First-principles data

## single O vacancy in the near-interface region of an amorphous Al2O3/(-201)-oriented β-Ga2O3 structure, 3.4 Å into the amorphous Al2O3 from interface 1, at a site bonded to 3 Al
hybrid DFT (HSE06) results
remark: one site in one model; a metastable level; this method missed its lab check
vertical level above valence band of β-Ga2O3 (charge +1 to 0): 4.84 eV
energy gained by relaxing the defect in charge state 0 from the geometry of charge state +1: 1.21 eV
vertical level above valence band of β-Ga2O3 (charge 0 to +1): 2.09 eV
energy gained by relaxing the defect in charge state +1 from the geometry of charge state 0: 1.53 eV
total mass-weighted displacement, +1/0: 2.9 amu^½ Å